First-principles data

[r2SCAN meta-GGA] non-crystalline Ga-Zn oxide of metal composition Ga:Zn = 1:5, Zn atom (bonded to 4 O; 3.92 Å from the defect) at an O vacancy (charge 0; the missing O was bonded to 1 Ga and 3 Zn; nearest metals Zn at 1.4 Å, Zn at 1.8 Å, Zn at 1.9 Å, Ga at 3.0 Å and Zn at 3.4 Å) (remark: such values missed their lab check; a learned potential made the glass; includes a lasting rearrangement of the glass): C_Q(⁶⁷Zn) = 19.3 MHz, asymmetry parameter of the nuclear quadrupole interaction = 0.63
[r2SCAN meta-GGA] amorphous In-Zn oxide (In:Zn = 1:1), Zn atom (bonded to 4 O and 1 H; to 5 O without the defect; 2.21 Å from the defect) at an O vacancy holding two H (charge 0; as two H on metals; the missing O was bonded to 2 In and 2 Zn; nearest metals Zn at 2.0 Å, In at 2.1 Å, Zn at 2.5 Å, In at 2.7 Å and In at 3.4 Å) (remark: such values missed their lab check; a learned potential made the glass; the structure isn't a minimum in HSE06): C_Q(⁶⁷Zn) = 20.9 MHz, asymmetry parameter of the nuclear quadrupole interaction = 0.67
[LAK on r2SCAN geometries] amorphous Ga-Zn oxide (Ga:Zn = 1:1), Zn atom (bonded to 4 O; 2.99 Å from the defect) at an O vacancy holding one H (charge -1; as H on metal; the missing O was bonded to 2 Ga and 1 Zn; nearest metals Ga at 1.8 Å, Ga at 1.8 Å, Zn at 2.4 Å, Zn at 3.0 Å and Zn at 3.3 Å) (remark: such values missed their lab check; a learned potential made the glass; metals trap two of the electrons): C_Q(⁶⁷Zn) = 19.3 MHz